near-interfacial V_O defect with one H atom added, a-HfO2 on a-InGa3Zn2O8, 2.5 Å deep in a-InGa3Zn2O8, measured from interface 1 by HSE (remark: one site in one model; the passivant doesn't stay bonded at the defect; includes a wider rearrangement of the stack; not checked against measurements) => binding energy (positive if bound) relative to a free H atom (Fermi level at the CBM of amorphous InGa3Zn2O8) 2.96 eV